DFT results

α-aluminium oxide (R-3c, #167), complex formed by a hafnium-for-aluminum substitution and interstitial hydrogen, charge +1, spin 1/2, about C1 symmetry, nucleus: O with 1 H at 1.78 Å and 4 Al at 1.89 to 2.01 Å, 1.78 Å from the atom with the most spin / r2SCAN on HSE06 geometries (remark: this charge is never the stable one; in a test radical the isotropic part was over 25% off the all-electron value) / ¹⁷O A_iso -60.9 MHz / A_dip(¹⁷O) (A∥ = A_iso + 2A_dip) -19.9 MHz
tetragonal strontium titanium oxide, complex formed by a sodium-for-strontium substitution and a sodium-for-strontium substitution, charge -1, spin 1/2, about C1 symmetry, nucleus: O with 2 Ti at 2.07 Å and 2 Sr at 2.75 to 2.79 Å, with the most spin / PBEsol on HSE06 geometries (remark: this charge is never the stable one; some of the distortion may be the host's own) / ¹⁷O A_iso -15.6 MHz / A_dip(¹⁷O) (A∥ = A_iso + 2A_dip) -61.3 MHz / nuclear quadrupole coupling constant of ¹⁷O -6.18 MHz / N↑ − N↓ in the atom's Voronoi cell 0.422 electrons
ordered Hf0.5Zr0.5O2 (Pc, #7), complex formed by a magnesium-for-hafnium substitution and a strontium-for-hafnium substitution, polar orthorhombic phase, Hf and Zr in alternate (001) planes, charge -1, spin 1/2, about C1 symmetry, nucleus: O with 1 O at 1.33 Å, 1 Mg at 2.13 Å and 1 Zr at 2.27 Å, with the most spin / HSE06 hybrid DFT (remark: this charge is never the stable one) / ¹⁷O A_iso -40.2 MHz / A_dip(¹⁷O) (A∥ = A_iso + 2A_dip) -80.0 MHz / nuclear quadrupole coupling constant of ¹⁷O -14.8 MHz / electric field gradient asymmetry parameter 0.84 / N↑ − N↓ in the atom's Voronoi cell 0.447 electrons / Ns↑ − Ns↓ in the atom's PAW sphere 0.008 electrons
monoclinic hafnium dioxide (P21/c, #14), complex formed by a calcium-for-hafnium substitution and an oxygen monovacancy, charge +1, spin 1/2, on the O site with 3 Hf at a mean 2.08 Å, about C1 symmetry, nucleus: O with 2 Hf at 1.98 to 2.06 Å and 1 Ca at 2.25 Å, 2.81 Å from the atom with the most spin / r2SCAN on HSE06 geometries (remark: this charge is never the stable one; in a test radical the isotropic part was over 25% off the all-electron value) / ¹⁷O A_iso -9.97 MHz / A_dip(¹⁷O) (A∥ = A_iso + 2A_dip) -9.34 MHz
alpha-quartz GeO2 (P3121), F on O's site next to Y on Ge's site, charge +1, spin 1/2, about C1 symmetry, nucleus: O with 1 Ge at 1.80 Å and 1 Y at 2.63 Å, with the most spin / r2SCAN on HSE06 geometries (remark: in a test radical the isotropic part was over 25% off the all-electron value) / ¹⁷O A_iso -97.7 MHz / A_dip(¹⁷O) (A∥ = A_iso + 2A_dip) -131 MHz
alpha-quartz silicon(IV) oxide, complex formed by a zirconium-for-silicon substitution and interstitial potassium, charge 0, spin 1/2, about C1 symmetry, nucleus: O with 1 Si at 1.58 Å and 1 Zr at 2.00 Å, 2.0 Å from the atom with the most spin / PBEsol on HSE06 geometries (remark: this charge is never the stable one) / ¹⁷O A_iso -17.1 MHz / A_dip(¹⁷O) (A∥ = A_iso + 2A_dip) -1.41 MHz / nuclear quadrupole coupling constant of ¹⁷O -2.44 MHz / N↑ − N↓ in the atom's Voronoi cell 0.039 electrons
hexagonal boron nitride, complex formed by an oxygen-for-nitrogen substitution and a boron monovacancy, at the measured lattice, charge 0, spin 1, about C2v symmetry, nucleus: O with 2 B at 1.38 Å, part of the defect, 2.76 Å from the atom with the most spin / PBEsol on HSE06 geometries / ¹⁷O A_iso -22.6 MHz / A_dip(¹⁷O) (A∥ = A_iso + 2A_dip) -5.23 MHz / nuclear quadrupole coupling constant of ¹⁷O -4.60 MHz / N↑ − N↓ in the atom's Voronoi cell 0.067 electrons
rutile TiO2 (P42/mnm), Al on Ti's site next to interstitial H, charge +1, spin 1/2, about C1 symmetry, nucleus: O with 3 Ti at 1.95 to 2.00 Å, 2.77 Å from the atom with the most spin / r2SCAN on HSE06 geometries (remark: in a test radical the isotropic part was over 25% off the all-electron value) / ¹⁷O A_iso -6.60 MHz / A_dip(¹⁷O) (A∥ = A_iso + 2A_dip) -5.14 MHz
magnesium monoxide (Fm-3m, #225), complex formed by an aluminum-for-magnesium substitution and a scandium-for-magnesium substitution, charge +1, spin 1/2, about C2v symmetry, nucleus: O with 5 Mg at 2.03 to 2.12 Å and 1 Sc at 2.20 Å, 2.2 Å from the atom with the most spin, mean of 2 alike / PBEsol on HSE06 geometries / ¹⁷O A_iso -26.8 MHz / A_dip(¹⁷O) (A∥ = A_iso + 2A_dip) -2.92 MHz / nuclear quadrupole coupling constant of ¹⁷O -0.27 MHz / N↑ − N↓ in the atom's Voronoi cell 0.030 electrons
baddeleyite (zirconium oxide), complex formed by an aluminum-for-zirconium substitution and interstitial hydrogen, charge +1, spin 1/2, about C1 symmetry, nucleus: O with 1 Al at 1.96 Å and 3 Zr at 2.14 to 2.34 Å, 2.7 Å from the atom with the most spin / DD-PBE0 on HSE06 geometries (remark: a lower, rearranged state exists) / ¹⁷O A_iso -3.49 MHz / A_dip(¹⁷O) (A∥ = A_iso + 2A_dip) -4.89 MHz / nuclear quadrupole coupling constant of ¹⁷O 1.08 MHz / N↑ − N↓ in the atom's Voronoi cell 0.026 electrons
zirconium(IV) silicate (I41/amd, #141), lanthanum-for-zirconium substitution, charge +1, spin 1, about C1 symmetry, nucleus: O with 1 Si at 1.65 Å and 1 Zr at 2.11 Å, with the most spin / HSE06 hybrid DFT (remark: the defect's images may have set the spin's place) / ¹⁷O A_iso -29.0 MHz / A_dip(¹⁷O) (A∥ = A_iso + 2A_dip) -45.1 MHz / nuclear quadrupole coupling constant of ¹⁷O -9.14 MHz / electric field gradient asymmetry parameter 0.79 / N↑ − N↓ in the atom's Voronoi cell 0.553 electrons / Ns↑ − Ns↓ in the atom's PAW sphere 0.011 electrons
c-indium sesquioxide, technetium-for-indium substitution, charge +3, spin 1/2, on the In site with 6 O at a mean 2.19 Å, about C2 symmetry, nucleus: O with 4 In at 2.12 to 2.24 Å, 4.2 Å from the atom with the most spin, mean of 2 alike / r2SCAN on HSE06 geometries (remark: in a test radical the isotropic part was over 25% off the all-electron value) / ¹⁷O A_iso -4.37 MHz / A_dip(¹⁷O) (A∥ = A_iso + 2A_dip) -1.62 MHz
wurtzite ZnO (P63mc), Cu on Zn's site next to Li on Zn's site, charge -1, spin 1/2, about Cs symmetry, nucleus: O with 3 Zn at 1.95 to 1.96 Å and 1 Cu at 2.00 Å, 2.0 Å from the atom with the most spin / r2SCAN on HSE06 geometries (remark: in a test radical the isotropic part was over 25% off the all-electron value) / ¹⁷O A_iso -4.16 MHz / A_dip(¹⁷O) (A∥ = A_iso + 2A_dip) -4.98 MHz
cubic yttrium(III) oxide (Ia-3, #206), silicon-for-yttrium substitution, charge +2, spin 1/2, on the Y site with 6 O at a mean 2.28 Å, about C1 symmetry, nucleus: O with 4 Y at 2.21 to 2.37 Å, 2.67 Å from the atom with the most spin / r2SCAN on HSE06 geometries (remark: in a test radical the isotropic part was over 25% off the all-electron value) / ¹⁷O A_iso -22.1 MHz / A_dip(¹⁷O) (A∥ = A_iso + 2A_dip) -18.7 MHz
monoclinic gallia, complex formed by a lithium-for-gallium substitution and a sulfur-for-oxygen substitution, charge +1, spin 1/2, on the Ga site with 4 O at a mean 1.84 Å and the O site with 3 Ga at a mean 1.91 Å, about C1 symmetry, nucleus: O with 3 Ga at 1.84 to 1.90 Å, 3.22 Å from the atom with the most spin / PBEsol on HSE06 geometries (remark: this charge is never the stable one) / ¹⁷O A_iso -8.71 MHz / A_dip(¹⁷O) (A∥ = A_iso + 2A_dip) -3.51 MHz / nuclear quadrupole coupling constant of ¹⁷O 7.14 MHz / N↑ − N↓ in the atom's Voronoi cell 0.025 electrons
hexagonal La2O3 (P-3m1), Si on La's site next to interstitial O, charge 0, spin 1/2, about C1 symmetry, nucleus: O with 1 Si at 1.65 Å and 3 La at 2.59 to 3.15 Å, part of the defect, 2.2 Å from the atom with the most spin / PBEsol on HSE06 geometries (remark: this charge is never the stable one) / ¹⁷O A_iso -45.8 MHz / A_dip(¹⁷O) (A∥ = A_iso + 2A_dip) -62.9 MHz / nuclear quadrupole coupling constant of ¹⁷O -5.43 MHz / N↑ − N↓ in the atom's Voronoi cell 0.398 electrons